Computed values

Compound  Space group  Case  Method  Remark  Result
wurtzite GaN  P63mc  Mn on Ga's site next to interstitial F, charge 0, spin 3/2, about Cs symmetry, nucleus: Ga with 4 N at 1.94 to 1.98 Å, 3.22 Å from the atom with the most spin, mean of 2 alike  r2SCAN on HSE06 geometries  -  nuclear quadrupole coupling constant (NQCC) of gallium-69 8.23 MHz; atomic spin population (Voronoi partitioning) 0.008 electrons
beta-gallium oxide  C2/m  Se incorporated on the O sublattice ($\mathrm{Se_{O}}$), charge +1, spin 1/2, on the O site with 3 Ga at a mean 1.91 Å, about C1 symmetry, nucleus: Ga with 4 O at 1.82 to 1.88 Å, 2.99 Å from the atom with the most spin  DFT-HSE06  this charge is never the stable one  nuclear quadrupole coupling constant (NQCC) of gallium-69 16.6 MHz; electric field gradient asymmetry parameter 0.75; atomic spin population (Voronoi partitioning) -0.001 electrons; integrated s spin density inside the atomic PAW sphere -0.002 electrons; spin-up minus spin-down p occupation in the atom's PAW sphere -0.004 electrons; integrated d spin density inside the atomic PAW sphere -0.001 electrons